{"formula": "NaBaScWO6", "sg": "F-43m, No. 216", "xc": "vdW-DF2", "ν_VRH": 0.265, "longitudinal sound velocity v_l (polycrystalline) [km/s]": 6.506, "S-wave velocity of the polycrystalline material [km/s]": 3.681, "elastic Debye temperature θ_D [K]": 506.4}
{"formula": "CoRu7", "sg": "Fm-3m, No. 225", "xc": "DFT (PBEsol)", "ν_VRH": 0.236, "longitudinal sound velocity v_l (polycrystalline) [km/s]": 7.111, "S-wave velocity of the polycrystalline material [km/s]": 4.182, "elastic Debye temperature θ_D [K]": 586.8}